Simulation summary

crystal	case	functional	remark	result
interstitial H near the interface of amorphous Al2O3 on amorphous Si3N4	4.0 Å into the amorphous Si3N4 from interface 2, bonded to 1 N at charge +1, bonded to 1 N at charge -1	r2SCAN meta-GGA	one site in one model; the H stays a proton, with its electrons on the stack's own atoms; the same calculation in HSE06 missed its lab check	(+1/-1) charge transition level above the a-Si3N4 VBM 2.15 eV
substitutional N_O near the interface of SiO2 on a Si3N4 substrate	distance to interface 2 = 0.3 Å, in a-SiO2, Si coordination number 2	HSE06 hybrid DFT	one site in one model; one charge is only metastable; this method missed its lab check	(+1/0) charge transition level above the a-Si3N4 VBM -1.12 eV; E_c − E(+1/0), amorphous Si3N4 5.56 eV; (+1/0) charge transition level above the a-SiO2 VBM 1.21 eV; E_c − E(+1/0), amorphous SiO2 6.26 eV